gaseous MnBr by r2SCAN-D4//PBE0-D3(BJ) => energy of the broken-symmetry quintet relative to the septet 77.7 kJ/mol
gaseous MnCl by r2SCAN-D4//PBE0-D3(BJ) => energy of the broken-symmetry quintet relative to the septet 77.6 kJ/mol